DFT results

r2SCAN+rVV10 run on antimonene monolayer contacted by Pt(110) (remark: the sheet didn't stay whole) finished: unrelaxed work of separation = 3.77 J/m², spacing = 1.80 Å, work function of the contact = 5.44 eV, change of vacuum level on adding the sheet = -1.14 eV
HSE06 + SOC run on Ge0.875Sn0.125/Si0.25Ge0.75 heterojunction, coherently strained to (001)-oriented Ge0.9Sn0.1 finished: electron barrier from the first layer into the second = 0.0591 eV, hole barrier from the first layer into the second = 0.191 eV, calculated first layer's gap = 0.280 eV, calculated second layer's gap = 0.531 eV
r2SCAN+rVV10 run on MnS(100) covered by SrO(100) finished: work of separation = 1.11 J/m², shortest distance across = 2.14 Å, interface dipole = -2.98 eV
r2SCAN+rVV10 run on Mg3Sb2(0001) covered by rhombohedral Al2O3(0001), lattice match 2 finished: work of separation = 2.57 J/m², shortest distance across = 2.19 Å, interface dipole = -1.57 eV
r2SCAN+rVV10 run on tetragonal BaTiO3(110) covered by AlInP2(100) [zincblende (110)] finished: work of separation = 1.70 J/m², shortest distance across = 1.82 Å, interface dipole = 2.26 eV
r2SCAN+rVV10 run on W(110) bonded to YAlO3(100) (orthorhombic perovskite structure) (remark: this method failed a lab check: a work of adhesion's change between two substrates) finished: work of separation = 1.79 J/m², work of adhesion (at most twice the metal's surface energy) = 1.79 J/m², contact angle = 123 degrees
a dielectric-dependent hybrid + SOC run on AgTaO3/SrZrO3 on NdScO3(001) (remark: this method failed a lab check: barrier for electrons) finished: electron barrier from the first layer into the second = 1.55 eV
r2SCAN+rVV10 run on Y2Si2O7(110) covered by K(110) finished: shortest distance across = 2.67 Å, interface dipole = 0.113 eV